{"formula": "Rh₂In", "sg": "Pnma", "xc": "r²SCAN", "CIELAB lightness": 84, "color coordinate a*": 1, "CIELAB b* (+ yellow, − blue)": 4, "C*": 4}